* TaWS3Se in Pm, sheet, 1 layer: DFT-LDA (remark: doubtful) WF 5.8 eV
* Ta2WO6 in P42/mnm, (001) surface, 16.9 Å film: HSE WF 3.5 eV
* SmNi2B2C in I4/mmm, (100) surface, 7.2 Å film: GGA-PBEsol WF 3.9 eV
* Co₃RbO₆, (010)-cut slab, thickness ≈ 13 Å, indices referred to the ordered cell, Ir substituted for the outermost Co: DFT-LDA WF 4.8 eV
* NiPd₂Sb₆ in P3̄1m, No. 162, (112̄0) surface, slab thickness = 13.2 Å: GGA-PBEsol WF 4.6 eV
* Ca2HfIr3 in P63/mmc, (10-10) surface, 14.7 Å film: HSE WF 3.3 eV
* corundum-type Ti₂O₃ in R3̄c, No. 167, (112̄0) surface, slab thickness = 5.0 Å: r²SCAN WF 3.6 eV; vs observed: Ti2O3 (R-3c): work function = 3.9 eV (single crystal, (10-12) face, UHV cleaved)
* Zn₂Pt₂Ti in C2/m, No. 12, (100) surface, slab thickness = 9.2 Å: vdW-DF-C09 WF 3.8 eV